Calculated properties

- La3RhSe2 (Immm, No. 71), spin-orbit: if heavy: anisotropic Eliashberg theory in r²SCAN anisotropic Migdal–Eliashberg critical temperature Tc (r²SCAN, SOC-corrected where applicable) 0.9 K
- Sc5Se4Si (I4/m, No. 87): r²SCAN λep⟨(ħω)²⟩ in r²SCAN, including any correction for spin–orbit coupling 174 meV², logarithmic moment ω_log of the Eliashberg spectral function at the r2SCAN level, after any spin-orbit correction 19.7 meV, defect-free depairing current density jdp 0.00 MA/cm²
- corundum-type gallium(III) oxide: DD-r²SCANH with spin-orbit coupling excess of the smallest direct bandgap over the fundamental bandgap at the DD-r2SCANH level 0.24 eV
- BaCaMgAs2 (Cmc21): r²SCAN+rVV10 κL along a at 300 K (BTE, r2SCAN) 2.95 W/(m K), lattice thermal cond. κ_latt ∥ b (T = 300 K, r2SCAN, Boltzmann eq.) 1.86 W/(m K), c-axis lattice thermal conductivity at 300 K from the Boltzmann transport equation with r2SCAN 2.09 W/(m K), MFP below which phonons contribute 50% of κ_lat at 300 K (r²SCAN, BTE) 30.1 nm, isotopically pure average lattice thermal conductivity at 300 K (r2SCAN, BTE) 2.32 W/(m K), relative weight of four-phonon processes in the scattering of heat-conducting phonons at 300 K (r2SCAN Boltzmann transport) 6.4 %
- ordered ZnSiAs0.5P1.5 (C2, No. 5): HSE06 with spin-orbit coupling where it matters, at 300 K HSE06 density-of-states hole mass mdh 0.46 m_0
- forsterite (magnesium orthosilicate) (Pnma, No. 62): a fit to the RPA's screening (on r²SCAN's bands) screening parameter μ 1.44 Å⁻¹
- Mo2O7Zn (P2_1, No. 4): r²SCAN magnetic moment per atom 0.00 μB/atom
- Cu2HgS3SeSn (Cm, No. 8), temperature: 300, mass of: Hg, mass: 112.4: Boltzmann equation in r²SCAN, with Hg's mass set to 112.4 (remark: without scattering by electrons) κL along b at 300 K (r2SCAN, phonon BTE, modified mass for one element) 2.80 W/(m K), c-axis lattice thermal conductivity at 300 K from the Boltzmann transport equation in r2SCAN with the atomic mass of one element altered 2.30 W/(m K)
- ordered Mg0.5Cd0.5Se (Pna2_1, No. 33), temperature: 600, bands: hse06, carriers: electrons, doping: 19: r²SCAN's bands fitted to HSE06's (with spin-orbit coupling) electronic band gap used (HSE06 hybrid functional, spin-orbit effects included) 2.52 eV
- Sb3TeS2 (P-3m1): r²SCAN+rVV10 crystal density 5.56 g/cm³, energy relative to competing phases 48 meV/atom, E_coh 3.01 eV atom⁻¹, density of states at the Fermi level 0.034 per eV per atom
- ScSe3Y (Cmcm, No. 63): strained cells' stresses (r²SCAN+rVV10) longitudinal elastic constant cl (input to AMSET) 124 GPa
- rubidium metavanadate (Pbcm, No. 57): G₀W₀@r²SCAN (with r²SCAN's spin-orbit coupling added) calculated minimum direct band gap (G0W0+SOC) 5.89 eV, calculated difference between the direct and fundamental band gaps (G0W0+SOC) 0.04 eV
- MgCrO4 (Cmcm): HSE06, on the structure from r²SCAN, of the electrons alone, at long wavelengths birefringence at the HSE06 level 0.087, index of refraction calculated with HSE06 1.828
- kotoite-type manganese orthoborate: r²SCAN shear modulus 52 GPa, E-modulus 137 GPa
- theta-copper dialuminide (I4/mcm, No. 140): r²SCAN r2SCAN resistivity of a square wire of width 8 nm at 300 K, including any spin-orbit correction 13.6 μΩ-cm, Drude relaxation time at 300 K (r2SCAN, with any spin-orbit correction) 11.5 fs, r2SCAN Ziman electron-phonon resistivity at 77 K, SOC-corrected where applicable 0.68 μΩ-cm, unscreened plasma frequency (r2SCAN, spin-orbit corrected where applicable) 8.71 eV, d ln ρe-ph/dT at T = 300 K (r2SCAN, SOC-corrected where applicable) 0.382 % per K, ratio of worst-direction to best-direction resistivity in r2SCAN, after any SOC correction 1.04
- CuHgSe2 (I-42d): r²SCAN bulk modulus B 62 GPa
- BaF4Fe (Cmc2_1, No. 36): HSE06 calculated bandgap energy 4.08 eV
- SrLa3Te4 (Cmmm): the Boltzmann equation for a metal (r²SCAN, scaled by Ziman's formula, with PBEsol's spin-orbit correction) r2SCAN Ziman electron-phonon resistivity at 77 K, SOC-corrected where applicable 8.74 μΩ-cm
- O8SrTe3 (P4_2/m, No. 84): r²SCAN+rVV10 magnetic moment per atom 0.00 μB/atom
- Mg2NiIn8 (P4/mmm), (113) surface, no spin: r²SCAN vacuum work function 3.94 eV
- GdAu (Cmcm): r²SCAN magnetic moment per atom 0.00 μB/atom
- ordered ZnSe0.75S0.25 (R3m, No. 160): r²SCAN crystal density 5.02 g/cm³, energy relative to competing phases 9 meV/atom, E_coh 2.93 eV atom⁻¹
- Al3C3Y (P6_3/mmc, No. 194): r²SCAN, intrinsic part, bands filled at 300 K collinear spin Hall conductivity from r2SCAN with spins parallel to the spin current 0 ħ/e S/cm, spin Hall conductivity (r2SCAN) 0 ħ/e S/cm
- columbite-type magnesium niobate: Boltzmann equation in r²SCAN proportion of κL due to wave-like phonon tunnelling at 300 K (Boltzmann equation, r2SCAN) 10.22 %, r2SCAN Boltzmann-transport lattice thermal conductivity anisotropy (highest/lowest direction) at 300 K 1.65, smallest principal value of the lattice thermal conductivity tensor at 300 K from the Boltzmann transport equation with r²SCAN 4.95 W/(m K), average phonon broadening relative to mode frequency at 300 K from the BTE with the r2SCAN functional 1.66 %, lattice thermal conductivity (κxx + κyy + κzz)/3 at 300 K in r2SCAN 6.1 W/(m K)